Computed values

Crystal; System; Functional; Mean formation energy per adsorbate (1.1 per nm², against I2(g)) [eV]; Mean formation energy per adsorbate (2.2 per nm², against I2(g)) [eV]; Mean formation energy per adsorbate (3.3 per nm², against I2(g)) [eV]; Mean formation energy per adsorbate (4.4 per nm², against I2(g)) [eV]; Mean formation energy per adsorbate (5.5 per nm², against I2(g)) [eV]; Mean formation energy per adsorbate (6.7 per nm², against I2(g)) [eV]
atomic iodine adsorbed as a layer on Cu(111); cell cross-section 0.9 nm^2; r2SCAN+rVV10//rev-vdW-DF2; -2.08; -2.09; -2.09; -2.09; -1.96; -1.79